[Cd(NH₂OH)(OH)(H₂O)₄]+ in water, octahedral, singlet, ligand bound by 1 amine N, protonated at O on N; ligand, in any protonation state: hydroxylamine; B3LYP-D4/C-PCM with 12 explicit outer waters; avg. d(Cd–N_amine) 2.384 Å; ⟨r(Cd–OOH)⟩ 2.274 Å; average Cd–OH₂ bond length 2.380 Å; number of hydrogen bonds donated to outer-sphere water molecules 8; number of H-bonds accepted from outer-shell waters 7